We ran r²SCAN on Ti3ON in C2/m and found that its density is 5.16 g/cm³, its energy above competing phases is 71 meV/atom, its cohesive energy is 6.26 eV/atom and its states at Fermi level is 0.53 per eV per atom.
When CeAu4Zn2 in I4/mmm is calculated with r²SCAN, the formation energy is -0.5 eV/atom.
We ran r²SCAN+rVV10 on In4Te3 (010) in Pnnm and found that its ionization energy is 4.9 eV.
We ran RPBE on Fe2MoAl (110) in Fm-3m and found that its adsorption energy of whole N2 in RPBE is -0.38 eV.
We ran r²SCAN with spin-orbit coupling, by independent particles and with the shift to G0W0's gap, at long wavelengths on Cd2Zn2TeSe3 in C2 (gap: G0W0, wavelength: 589, thickness: 500) and found that its long-wave refractive index by independent particles with spin-orbit coupling is 2.51 and its long-wave birefringence by independent particles with spin-orbit coupling is 0.025.
We ran r²SCAN on MgPd2 in Pnma and found that its volume is 15 Å³/atom.
We ran r²SCAN on Fe2Co5 in C2/m and found that its bulk modulus is 200 GPa.
We ran r²SCAN on HfMn3Pd12 in P4/mmm (remark: the magnetic order is undecided) and found that its net magnetic moment is 0.0 μB/atom.
We ran r²SCAN on Zr2Co2Ga (001) in Immm (remark: on (001), with the saddle 0.41 eV below the gas) and found that its barrier to splitting gaseous NH3 in r2SCAN is 0.00 eV.
When Fe3Ni6Ga in P21/m is calculated with r²SCAN, the formation energy is -0.2 eV/atom.
We ran r²SCAN on MgZn15Si8O40 in P1 and found that its shear modulus is 32 GPa and its Young's modulus is 86 GPa.
We ran rev-vdW-DF2 on BiSb2Te4 in R-3m and found that its volume is 33 Å³/atom.
When Ca3Mn2O7 in Cmc21 (ion: H, by: interstitial, directions: 1) is calculated with a learned potential (on structures that it relaxed and DFT didn't), the migration barrier for interstitial H along the easiest path, by a learned potential is 0.332 eV.
We ran r²SCAN on HfAl2Ge (101) in I4/mmm and found that its surface energy is 1.3 J/m2.
We ran r²SCAN on Ni2PdSi4 in R-3m and found that its bulk modulus is 170 GPa.
We ran r²SCAN on VRuP in Pnma and found that its largest atomic moment is 1.60 μB, its magnetisation is 0.00 T, its size of the spin polarisation at Fermi level is 0.00 % and its lead of parallel spins over the best other order is -80 meV per magnetic atom.